According to GGA-PBEsol, neutral antisite Te on the Ge sublattice (Te_Ge) (site 1 of 5) in ordered Sn0.125Ge0.875Te (Pm) (relative to the pure elements, supercell of 32 atoms) (remark: doubtful) has an E_form of 0.5 eV.

According to HSE03, the (1 1 0) face of MnRh5In4 (P4/mmm) (6.7 Å thick layer) has a vacuum work function of 4.5 eV.

At the PET-OMAD-S (machine-learned potential) level, ordered Zr1.5Ti1.5Sn (Pm) shows a bulk modulus of 106 GPa.

At the r²SCAN level, Nb3Hg2 (I4/mmm) shows a bulk modulus of 125 GPa.

At the r²SCAN level, ZnNa2SiSe4 (Fmm2) shows a computed band gap Eg of 1.5 eV.

According to r²SCAN, the (1 0 1) face of Ruddlesden-Popper Sr3Fe2O6 (I4/mmm) (11.2 Å thick layer) (remark: not the ground state) has a surface formation energy of 0.9 J/m2.

According to DFT-LDA, a neutral Si interstitial (Si_i) in ordered Ge0.125Si0.875 (Pmn2_1) (32-site supercell, μ_Si at the Si-rich limit) (remark: doubtful: it includes the strain energy of another functional's geometry) has an E_form of 3.2 eV.

According to OFR2, a neutral vacancy on the Ru sublattice (V_Ru) (site 2 of 2) in PbSnRu2O6 (R3) (30-atom supercell) has a mean density of states in a window of roughly ±0.4 eV centred on EF of 0.523 states/eV per atom, a near-EF spin polarization of -24.42 %, a net spin magnetization integrated over the cell of 4.903 μB and a largest atomic spin magnetic moment of 0.917 μB.